First-principles data

[HSE06] ZrSiO4 [I41/amd], Y on Zr's site, charge +1, spin 1, about C1 symmetry, nucleus: O with 1 Si at 1.66 Å and 2 Zr at 2.22 to 2.29 Å, 6.87 Å from the atom with the most spin (remark: the sign means little, as η is near 1): electric quadrupole interaction constant eQV_zz/h of O-17 = 4.20 MHz, EFG asymmetry parameter η = 0.96
[r2SCAN on HSE06 geometries] rutile GeO2 [P42/mnm], Mo on Ge's site, charge 0, spin 1, about D2h symmetry, nucleus: O with 2 Ge at 1.87 Å and 1 Mo at 1.97 Å, 1.97 Å from the atom with the most spin, mean of 2 alike: electric quadrupole interaction constant eQV_zz/h of O-17 = 4.75 MHz, spin density integrated over the atom's Voronoi cell = 0.019 electrons
[DD-PBE0 on HSE06 geometries] sapphire (Al2O3), Ga_Al-Mg_Al pair, charge +1, spin 1, about C1 symmetry, nucleus: O with 3 Al at 1.83 to 1.92 Å and 1 Mg at 1.96 Å, 4.24 Å from the atom with the most spin (remark: the sign means little, as η is near 1): electric quadrupole interaction constant eQV_zz/h of O-17 = 1.91 MHz
[r2SCAN on HSE06 geometries] monoclinic Ga2O3, Be_Ga-Vac_Ga pair, charge -1, spin 1/2, on the Ga site with 4 O at a mean 1.84 Å and the Ga site with 6 O at a mean 2.00 Å, about C1 symmetry, nucleus: O with 1 O at 1.30 Å and 1 Ga at 1.97 Å, 1.3 Å from the atom with the most spin (remark: this charge is never the stable one; the ground state is unsure): electric quadrupole interaction constant eQV_zz/h of O-17 = -13.6 MHz, spin density integrated over the atom's Voronoi cell = 0.438 electrons
[HSE06] ordered Hf0.5Zr0.5O2 [Pc], Mg_Hf-Sr_Hf pair, polar orthorhombic phase, Hf and Zr in alternate (001) planes, charge -1, spin 1/2, about C1 symmetry, nucleus: O with 2 Zr at 2.11 to 2.22 Å, 1 Hf at 2.18 Å, 1 Mg at 2.24 Å and 1 O at 2.40 Å, 3.14 Å from the atom with the most spin (remark: this charge is never the stable one; the sign means little, as η is near 1): electric quadrupole interaction constant eQV_zz/h of O-17 = -1.09 MHz, EFG asymmetry parameter η = 0.91
[r2SCAN on HSE06 geometries] monoclinic HfO2 [P2_1/c], Sc_Hf-Cu_i pair, charge -1, spin 1/2, about C1 symmetry, nucleus: O with 4 Hf at 2.09 to 2.30 Å and 1 Cu at 2.27 Å, 2.27 Å from the atom with the most spin (remark: this charge is never the stable one): electric quadrupole interaction constant eQV_zz/h of O-17 = 1.14 MHz, spin density integrated over the atom's Voronoi cell = 0.076 electrons
[r2SCAN on HSE06 geometries] monoclinic O2Zr [P2_1/c], Pt_Zr, charge +2, spin 1, about C1 symmetry, nucleus: O with 3 Zr at 2.05 to 2.20 Å, 2.76 Å from the atom with the most spin (remark: a lower, rearranged state exists; the sign means little, as η is near 1): electric quadrupole interaction constant eQV_zz/h of O-17 = 1.03 MHz
[r2SCAN on HSE06 geometries] α-quartz O2Si, Hf_Si-S_O pair, charge +3, spin 1/2, about C1 symmetry, nucleus: O with 2 Si at 1.59 to 1.64 Å, 3.89 Å from the atom with the most spin: electric quadrupole interaction constant eQV_zz/h of O-17 = -5.45 MHz, spin density integrated over the atom's Voronoi cell = 0.004 electrons
[r2SCAN on HSE06 geometries] zircon-type HfO4Si, La_Hf-P_Si pair, charge -1, spin 1/2, about C1 symmetry, nucleus: O with 1 Si at 1.63 Å and 2 Hf at 2.11 to 2.26 Å, 3.21 Å from the atom with the most spin (remark: this charge is never the stable one): electric quadrupole interaction constant eQV_zz/h of O-17 = -2.60 MHz, spin density integrated over the atom's Voronoi cell = 0.025 electrons
[HSE06] rutile TiO2 [P42/mnm], Tc on Ti's site, charge 0, spin 3/2, about D2h symmetry, nucleus: O with 2 Ti at 1.94 to 1.96 Å and 1 Tc at 1.99 Å, 1.99 Å from the atom with the most spin, mean of 4 alike (remark: the sign means little, as η is near 1): electric quadrupole interaction constant eQV_zz/h of O-17 = -2.78 MHz, EFG asymmetry parameter η = 0.99
[r2SCAN on HSE06 geometries] bixbyite In2O3, N_O-Ti_In pair, charge +3, spin 1/2, on the In site with 6 O at a mean 2.19 Å, about C1 symmetry, nucleus: O with 4 In at 2.11 to 2.27 Å, 3.41 Å from the atom with the most spin: electric quadrupole interaction constant eQV_zz/h of O-17 = 1.87 MHz, spin density integrated over the atom's Voronoi cell = 0.016 electrons
[r2SCAN on HSE06 geometries] cubic Y2O3 [Ia-3], Hf on Y's site next to N on O's site, charge +1, spin 1/2, on the Y site with 6 O at a mean 2.28 Å, about C1 symmetry, nucleus: O with 4 Y at 2.24 to 2.32 Å, 3.04 Å from the atom with the most spin: electric quadrupole interaction constant eQV_zz/h of O-17 = -0.76 MHz, spin density integrated over the atom's Voronoi cell = 0.014 electrons
[r2SCAN on HSE06 geometries] tetragonal SrTiO3 [I4/mcm], Tc on Ti's site, charge -1, spin 1, about C2h symmetry, nucleus: O with 1 Ti at 1.87 Å, 1 Tc at 2.01 Å and 2 Sr at 2.70 to 2.71 Å, 2.01 Å from the atom with the most spin, mean of 2 alike (remark: some of the distortion may be the host's own): electric quadrupole interaction constant eQV_zz/h of O-17 = -2.05 MHz, spin density integrated over the atom's Voronoi cell = 0.060 electrons
[r2SCAN on HSE06 geometries] rutile O2Sn [P4_2/mnm], Pt_Sn, charge +1, spin 1/2, about D2h symmetry, nucleus: O with 1 Pt at 2.00 Å and 2 Sn at 2.08 to 2.11 Å, 2.0 Å from the atom with the most spin, mean of 4 alike: electric quadrupole interaction constant eQV_zz/h of O-17 = 7.89 MHz, spin density integrated over the atom's Voronoi cell = 0.041 electrons